a free-standing (110) film of 6 cation layers cut from rutile (P42/mnm) SnO2, 2×1 cell, bare, doped with 2 In for Sn and 1 O vacancy per 43 Å² cell, dopants in the second cation layer; one-shot HSE06 on r²SCAN+rVV10 orbitals and geometries (remark: the same calculation in r2SCAN+rVV10 missed its lab check); ΔE_seg(In) relative to the middle of the film, < 0 if favorable: -0.090 eV per In